Compound  System  Theory  Remark  Shortest ruthenium-ruthenium bond from adsorbate to surface [Å]  Closest O(ads)–Ru(surf) contact [Å]  Closest C(ads)–Ru(surf) contact [Å]  Largest C-C bond length inside the adsorbate [Å]  r_max(Ru–O), adsorbate-internal bonds [Å]  r_max(C–O), adsorbate-internal bonds [Å]
Ru(acac)2(CO)2 adsorbed on Ru(0001) precovered with 5.0 H per nm²  1.59 nm² cell, acac: acetylacetonate  rev-vdW-DF2  the search may have missed a lower arrangement of the layer  2.89  2.08  1.92  1.51  2.15  1.36